Computed values

We ran HSE06 hybrid DFT on Hf2ZrN4 (Pnma, no. 62) and found that its calculated least direct gap is 0.60 eV and its calculated band gap with spin-orbit coupling is 0.60 eV.

We ran r2SCAN meta-GGA on Y3ZnSi2 (Pnma, no. 62) and found that its energy of the cheapest swap of two unlike atoms is 0.61 eV.

We ran r2SCAN meta-GGA on SrLaGaO4 (P2_12_12_1, no. 19) and found that its formation energy is -2.99 eV/atom.

When Sc4Sb3Te (Cmmm, no. 65) is calculated with r2SCAN+rVV10, the surface energy of the lowest termination of the easiest face is 0.64 J/m² and the work function of the lowest termination of the easiest face is 3.57 eV.

We ran HSE06 hybrid DFT on Sc2GeN (P6_3/mmc, no. 194) and found that its calculated band gap is 0.00 eV.

We ran r2SCAN meta-GGA on ZnTe (F-43m, no. 216) and found that its density is 5.61 g/cm³, its energy above competing phases is -402 meV/atom and its cohesive energy is 2.44 eV/atom. When it is measured, the density is 5.7 g/cm³ (300 K) and the cohesive energy is 2.36 eV per atom (ZnS type, atomization enthalpy at 298 K, thermochemical cycle).

When the point defect Sr_Y in beta-YF3 is calculated with r2SCAN, against HSE06's band edges, the defect's acceptor level, above the valence-band top is 2.11 eV, the defect's deepest level, from the nearer band edge is 2.11 eV, the peak of the defect's emission is 6.31 eV and the defect's classical barrier to capture is 5.44 eV.

When ScIn3S6 (I4_1/amd, no. 141) is calculated with r2SCAN meta-GGA, the bulk modulus is 58 GPa.

When the (11-2) facet of As4S4 (C2/c, no. 15) is calculated with r2SCAN+rVV10, the surface energy is 0.18 J/m2.

We ran r2SCAN+rVV10 on the (0001) surface of Pb4P3 (R-3m) and found that its work function is 4.23 eV.

We ran r2SCAN meta-GGA on Au3SnP7 (P21/m) and found that its volume is 19.4 Å³/atom.

When KLuGe2O6 (C2/c, no. 15) is calculated with r2SCAN+rVV10, the volume is 13.8 Å³/atom.

When CaMgSb (P4/nmm, no. 129) is calculated with DFT (PBEsol), the volume is 26.3 Å³/atom.

When ScSbS3 (Pnma, no. 62) is calculated with r2SCAN+rVV10, the volume is 23.0 Å³/atom.

When KBi5Nb4O18 (Cm) is calculated with r2SCAN meta-GGA, the shear modulus is 50 GPa and the Young's modulus is 117 GPa.

We ran r2SCAN meta-GGA on Th3P4-type La3Se4 and found that its net magnetic moment is 0.00 μB/atom.